Simulation summary

Q: What does the study of a defect (r2SCAN, against HSE06's band edges) give for nickel incorporated on the silicon sublattice in 24R-SiC?
A: The defect formation energy at mid-gap under the most favorable growth conditions is 4.29 eV.

Task: estimate the r2SCAN result for Fe2Sc2C3 in C2/m.
Answer: maximum local magnetic moment 1.52 Bohr magnetons, saturation magnetisation μ_0M_s 0.00 T, abs((N_↑ − N_↓)/(N_↑ + N_↓)) at E_F 0.00 % and E(lowest non-FM order) − E(FM) -66 meV per magnetic atom

Task: estimate the DD-r2SCANH with spin-orbit coupling result for Zn2TeI3 in P21/c.
Answer: excess of the smallest direct bandgap over the fundamental bandgap at the DD-r2SCANH level 0.02 eV

Task: estimate the r2SCAN result for Ta8N13 in Pmm2 (without spin polarization).
Answer: volume 13 Å^3/atom